First-principles data

Li3Ag (space group Fm-3m), +1.6% biaxial strain in the (001) plane; BLYP; theoretical VBM–CBM gap: 0.0 eV
In3GaSe2S2 (space group P3m1), at 6 GPa; GW (G0W0 from PBE); theoretical VBM–CBM gap: 1.5 eV
LaYAl2O6 (space group I-42m, no. 121), +1.6% [100] uniaxial strain; mBJ; theoretical minimum vertical band gap: 4.949 eV
3R-WS2, pressurized to 0.5 GPa; GFN1-xTB (tight binding) (remark: doubtful: it relaxed to a cell whose proportions differ from the given one's by over 8%); theoretical VBM–CBM gap: 1.8 eV; vs experimental value: WS2 (3R, R3m) at ambient pressure: optical gap 2.07 eV
InAsAlN3 (space group P21, no. 4); PET-OMat-S+D3(BJ) (machine-learned potential); heat of formation: -0.3 eV per atom
PbGa2ZrO6 (space group R32, no. 155); DFT (PBEsol); cell volume per atom: 11 Å^3/atom
Ba2MnFeO6 (space group P4/mmm, no. 123), -2.4% [100] uniaxial strain; DFT (PBEsol); cell volume per atom: 12 Å^3/atom
ScInAl2N4 (space group P2/m, no. 10); PET-OMat-S (machine-learned potential) (remark: without LO-TO splitting); top zone-centre optical mode: 638 1/cm
Bi2S3, nanosheet; DFT (PBEsol); valence band maximum below the vacuum level: 5.9 eV
MgGe2SnO5 (space group P3m1, no. 156); optB88-vdW+U (remark: doubtful: the gap is so narrow that the bands may be crossed or inverted); theoretical VBM–CBM gap: 0.1 eV
BiIn3Se3Te3, sheet; rSCAN (remark: doubtful); E_vac − E_CBM: 5.4 eV
MgZnSi2N4 (space group Pc, no. 7), pressurized to 10 GPa; DFT (PBEsol); m_e*: 0.37 m0